DFT results

[DFT-PBEsol] CaMg3Zn in #11, (010)-oriented surface, 6.4 Å thick film (remark: doubtful): density of states within about 0.2 eV of the Fermi level = 0.557 states/eV per atom
[DFT-PBEsol] CoPd4Al5 in #123: volume = 13.5 Å³/atom
[DFT-r2SCAN] Mn5FeCo6 in Cmmm, (010) surface, 6.0 Å film: mean distance to the nearest neighbour = 2.447 Å, distance between the film's outermost nuclei = 4.078 Å, shortest distance between two atoms = 2.438 Å
[DFT-r2SCAN] Ga3B2P5 in #160: lattice constant a = 3.602 Å, lattice constant c = 44.68 Å
[DFT-r2SCAN] TaIr in #51, W on the Ir site (site 1 of 2), with 16.7% tungsten: lattice constant a = 13.77 Å, lattice constant b = 2.945 Å, lattice constant c = 4.764 Å, mean distance from the doped site to its 12 nearest neighbours = 2.900 Å, change in volume per atom = 1.524 %
[DFT-r2SCAN] LaAuZnAs2 in P3m1, In substituting for Zn, 1 in 9: substitution energy = 0.60 eV
[HSEsol] GaNbO4 in I41md, (110) surface, 9.3 Å film: electron affinity = 4.98 eV
[DFT-HSE06] NbMoRuC in #187, (11-20)-oriented surface, 6.0 Å thick film: work function = 4.02 eV
[OFR2] ordered NbAs0.25P0.75 in #8, neutral As-on-P antisite (site 5 of 6), 32-atom simulation cell: density of states within about 0.4 eV of the Fermi level = 0.279 states/eV per atom
[r2SCAN+D3(BJ)] HgBr2 in #164: lattice constant a = 4.056 Å, lattice constant c = 6.261 Å
[HSE12s] LuTlPo2 in R-3m, (11-20) surface, 8.8 Å film (remark: doubtful: it includes the strain energy of another functional's geometry): surface energy = 0.39 J/m2
[DFT-PBEsol] ordered Sn0.8Ge0.2S0.9Se0.1 in #1, neutral Sn vacancy (site 3 of 8), 40-atom simulation cell: mean outward shift of the defect site's first shell of neighbours = 0.077 Å, largest shift of a host atom = 0.182 Å
[r2SCAN+D3(BJ)] Na2LiSc6Nb3N12 in Fmm2: static permittivity = 35.1
[PET-MAD-S 1.6 (machine-learned potential)] BeHg4Te5 in Cm, (010) surface, 6.7 Å film: surface energy = 0.22 J/m2
[DFT-r2SCAN] La2ScPt4Al3 in #115, neutral Pt vacancy (site 3 of 3), 30-atom simulation cell: mean outward shift of the defect site's first shell of neighbours = 0.057 Å, largest shift of a host atom = 0.155 Å
[HISS] TiWB2 in Pmc21, (010) surface, 4.5 Å film: calculated band gap = 0.00 eV
[DFT (LDA)] La4N2O3 in #12: calculated smallest direct gap = 1.724 eV
[EV93] BaSbSe2F in #14, freestanding sheet, 1 monolayer: ionization energy = 5.23 eV
[DFT-HSE06] Sc2FeSi2 in #12, (010)-oriented surface, 5.9 Å thick film (remark: doubtful: it includes the strain energy of another functional's geometry): surface energy = 1.50 J/m2
[DFT-r2SCAN] Rb2CaThSe4 in #10, neutral Se vacancy (next to 1 Ca and 2 Th), 32-atom supercell, referenced to the pure elements: defect formation energy = 5.15 eV
[DFT-PBEsol] Nb3Ni5Sb5 in #5, (100)-oriented surface, 9.2 Å thick film: surface energy = 1.75 J/m2
[r2SCAN+D4] Mg2HgZn5S8 in P3m1, neutral Zn vacancy (site 3 of 5), 64-atom cell (remark: doubtful: the cell isn't fully relaxed): net spin moment of the cell = 2 μB, largest spin moment on one atom = 0.299 μB
[SOGGA11] ordered SnS0.75Se0.75Te0.5 in #6, neutral Sn-on-Te antisite (site 2 of 2), 24-atom supercell, referenced to the pure elements (remark: doubtful: it includes the strain energy of another functional's geometry): defect formation energy = 0.83 eV
[rev-vdW-DF2] TaAlSi in P3212, (0001) surface, 11.2 Å film: work function = 4.18 eV